With r2SCAN+U, we obtain for potassium tetraperoxochromate(V) (K3Cr(O2)4) in I-42m a ΔHf of -1.3 eV/atom. With r2SCAN+U, we obtain for V2NaO4 in C2/m a ΔHf of -2.4 eV/atom. Calculations on Ru3LuC in Pm-3m with r²SCAN yield a ΔHf of -0.3 eV/atom. Calculations on potassium aluminum sulfate (KAl(SO4)2) in R-3 with HSE06 yield a ΔHf of -2.0 eV/atom. With r²SCAN, we obtain for CdHgB4O8 in P-4 a ΔHf of -2.0 eV/atom. Calculations on PtYGe in Pnma with PBE yield a ΔHf of -1.1 eV/atom. With r²SCAN, we obtain for Ir7La2 in R-3m a ΔHf of -0.5 eV/atom. With PBE, we obtain for copper(II) sulfide (CuS) in I4_1/acd (NSP calculation) a ΔHf of -0.1 eV/atom. Experimentally, CuS (hexagonal, P63/mmc) has a formation enthalpy of -53 kJ/mol. With r2SCAN+rVV10, we obtain for PbF2 in P4/nmm a ΔHf of -2.6 eV/atom. In experiments on PbF2 (phase not stated), the formation enthalpy is -677 kJ/mol, or -2.34 eV/atom (298 K). Calculations on EuLa2O3I3 in Pmmn with r²SCAN yield a ΔHf of -2.9 eV/atom. With r²SCAN, we obtain for Ti2Ni in I4/mcm a ΔHf of -0.3 eV/atom. In the lab, Ti2Ni (Fd-3m) shows a formation enthalpy of -83.68 kJ/mol, or -0.2891 eV/atom (298 K). With r2SCAN+U, we obtain for Li2VO2F in C2/m a ΔHf of -2.7 eV/atom.